DFT results

Mn₅Nb₄V (P4/mmm), (110) surface plane, d_slab = 8.5 Å / vdW-DF2 (remark: doubtful: it includes the strain energy of another functional's geometry) / surface formation energy 2.1 J m⁻²
Zr3Ir2PdAl3, (10-10) film, about 12 Å thick (on the ordered crystal's own axes), with Hf for the outermost Zr / optPBE-vdW / electronic DOS in a window of about ±0.2 eV centered on the Fermi energy 0.657 states/eV per atom